Calculated properties

r2SCAN gives the (10-11) CdGa₁₀O₁₆ surface in No. 160 (remark: may be polar) a surface energy of 1.2 J/m^2.

r2SCAN+rVV10 gives Y₄C₂Cl₅ in No. 12 a modulus of elasticity in shear of 23 GPa and an elastic modulus (E) of 58 GPa.

r2SCAN predicts that the (031) V₂IrB₂ surface in No. 58 has a work function Φ of 4.9 eV.

r2SCAN+rVV10 predicts that RbCuPtSe₅ in No. 11 has an average volume per atom of 25 Å3/atom.

r2SCAN gives BaPd₃Sn₂ in No. 183 a net magnetization of 0.0 μB per atom.

r2SCAN predicts that YMgNi4 in F-43m has a bulk modulus K of 133 GPa.

r2SCAN+U+rVV10 predicts that the (010) Pb₅Hf₅O₁₄ surface in No. 1 (remark: may be polar) has a surface energy of 1.4 J/m^2.

r2SCAN predicts that the (100) surface of BaSrTi2O6 in I4mm has an E_vac − E_CBM (semilocal DFT) of 3.97 eV and a semilocal IP of 6.22 eV.

r2SCAN predicts that Ge₅Te₆ in No. 166 has an average volume per atom of 28 Å3/atom.

r2SCAN predicts that NiGeAs in No. 31 has a bulk modulus K of 122 GPa.

r2SCAN predicts that La2BiO2 in I4/mmm (species: Bi) has an energy to give off solid Bi of 1.52 eV per Bi atom and a relative mass loss Δm/m_0 for the first Bi removal step of 13.4 %.

r2SCAN gives KPd₂Sn in No. 166 a crystal density of 5.75 g/cm3, an E_compound − E_competing phases of 28 meV per atom, a cohesive energy of 3.47 eV per atom and a N(E_F) of 0.37 per eV per atom.

r2SCAN predicts that Tb₃Cu₂₀Sb₁₁ in No. 216 has a bulk modulus K of 90 GPa.

the study of adsorption in HSE06 (starting from r2SCAN+rVV10's structures) gives the (010) AgCdInSe₃ surface in No. 8 (remark: at this coverage) a ΔE_H* (HSE06) of 1.29 eV.

r2SCAN, from the Fermi surface gives Er₂PdAl₃ in No. 194 an average plasma frequency of 3.58 eV.

r2SCAN predicts that the (114) TiPt₇ surface in No. 139 has a work function Φ of 5.4 eV.

a search for surface states (r2SCAN) gives WZ InP (remark: may differ on a face or cut of like energy) a theoretical in-gap extent of unoccupied surface states below the bulk CBM of 0.00 eV, a theoretical extent of occupied surface states into the band gap of 0.00 eV and a theoretical portion of the bandgap spanned by surface states of 0.00 eV.

r2SCAN fit to orders gives Hf₃NbMn₈ in No. 156 (transition: Néel) a θ_CW (fit to energies of magnetic configurations) of -823 K.

RPBE gives the (021) Li₄PdSn surface in No. 63 a H adsorption energy (RPBE) of 0.06 eV, a S adsorption energy (RPBE) of -1.51 eV and a RPBE adsorption energy of H relative to that of S of 1.58 eV.

r2SCAN, from the Fermi surface predicts that LaNi₂Al₃ in No. 63 has an average plasma frequency of 3.22 eV.

r2SCAN+U with 4 eV on Mn predicts that the (100) TmMnO₃ surface in No. 62 (on: anion, u: Mn 4) has an anion-site hydrogen adsorption energy ΔE_ads of -1.28 eV.

HSE06 predicts that CdSiP₂ chalcopyrite has a theoretical E_gap of 2.0 eV. In experiments on it, the band gap is 2.3 eV (chalcopyrite).

r2SCAN+rVV10 predicts that (H₃O)₂HfF₆ in No. 164 has a crystal density of 2.96 g/cm3, an E_compound − E_competing phases of 55 meV per atom and a cohesive energy of 4.36 eV per atom.

r2SCAN predicts that Be₃₅TcO₃₆ in No. 8 has a bulk modulus K of 219 GPa.